Calculated properties

1. hydrogen-terminated Ge(001)-2×1 surface, in-plane strain −1.5% (positive = tensile), reaction H* + H* → H2(g) (recombinative desorption) at neighbouring atoms of two dimers in one row (Ge-H and Ge-H), 2.48 nm² cell: HSE06-D3(BJ)//r2SCAN+rVV10 with a ωB97M-V cluster correction (remark: not checked against measurements) energy of reaction to the separated products 1.79 eV
2. amorphous In2O3, O atom (bonded to 4 In; 3.13 Å from the defect) at interstitial H (charge -1; as a hydroxyl; nearest metals In at 2.3 Å, In at 2.6 Å, In at 2.7 Å, In at 2.9 Å and In at 3.0 Å): HSE06 on r2SCAN geometries (remark: such values missed their lab check; a learned potential made the glass; metals trap two of the electrons, and in HSE06 such forms are almost never as stable as charge +1; includes a lasting rearrangement of the glass) ¹⁷O QCC (C_Q) 3.32 MHz